Calculated properties

1. aqueous [Sc(C6H5O7)(OH)(H2O)3]⁻, distorted capped trigonal prismatic, singlet, ligand bound by 1 alcohol OH and 2 carboxyl O, protonated at coordinated alcohol O; ligand, in any protonation state: citrate: ωB97M-V/SMD//B3LYP-D4 with no outer waters lowest Wiberg bond order from Sc to the ligand's carboxyl O 0.37, highest Wiberg bond order from Sc to the ligand's carboxyl O 0.42, Wiberg bond order from Sc to the ligand's alcohol OH 0.30, Wiberg bond order from Sc to hydroxide 0.77, lowest Wiberg bond order from Sc to water 0.25, highest Wiberg bond order from Sc to water 0.30